Calculated properties

DFT-PBEsol run on Ba3RhC3N3 (space group P63/m), at 8 GPa finished: effective mass of electrons = 0.73 m0
PET-OMat-S (machine-learned potential) run on CoPtPd2Si5 (space group P3m1) (remark: without LO-TO splitting) finished: top zone-centre optical mode = 395 cm^-1
DFT-r2SCAN run on Fe₂In (space group P-3m1) finished: theoretical band gap = 0.00 eV
r²SCAN+rVV10 run on Cu₅Rh (space group R32) finished: D(E) averaged from about 0.2 eV below to about 0.2 eV above EF = 0.429 states/eV per atom
DSH run on AgBaHfNaS₄ (space group I-4) finished: theoretical band gap = 3.59 eV
DFT-r2SCAN run on Ag₃CuS₂ (space group I4₁/a), +1.6% biaxial (001) strain at constant perpendicular cell length finished: optical absorption threshold at 10 per micron = 2.103 eV, R at 589 nm = 33.87 %, RI at 589 nm = 3.720, RI at 193 nm = 1.675, 193 nm extinction coefficient = 1.668
PBEsol+SOC run on ordered Hf₀.₅Ti₀.₅F₃ (space group Fm-3m) finished: magnetic moment = 0.25 μB/atom
r²SCAN+rVV10 run on osmium tetraphosphide (OsP₄) (space group C222₁) finished: formation enthalpy = -0.44 eV per atom
PET-OMat-S (machine-learned potential) run on ordered In₀.₆Al₀.₄Sb₀.₄As₀.₆ (space group Imm2), +3% (010) biaxial strain finished: V/N = 30.8 Å3/atom
DFT-HSE06 run on Al₂Ba₂O₅ (space group P4/mmm), at 5 GPa (remark: doubtful) finished: hole conductivity effective mass (directional harmonic mean) = 0.982 m0
DFT-PBEsol run on hafnon (hafnium silicate) finished: hole conductivity effective mass (directional harmonic mean) = 2.336 m0
SCAN run on Mg2NiLi (space group Fm-3m) finished: D(E) averaged from about 0.2 eV below to about 0.2 eV above EF = 0.457 states/eV per atom, average vF = 6.741 10⁵ m/s
DFT-r2SCAN run on ordered Ba₀.₅Sr₁.₅Ca₂Bi₂S (space group Amm2) finished: formation enthalpy = -1.51 eV per atom
DFT-PBEsol run on CuNbSb₃Ta (space group I2₁2₁2₁) finished: formation enthalpy = -0.17 eV per atom
DFT-r2SCAN run on Ni₈Zr (space group I4/mmm), alternating spin-up and spin-down (001) planes finished: V/N = 11.5 Å3/atom
WC run on ordered HfGe₀.₅Si₀.₅O₄ (space group P-4m2), +1.5% (001) biaxial strain finished: V/N = 12.1 Å3/atom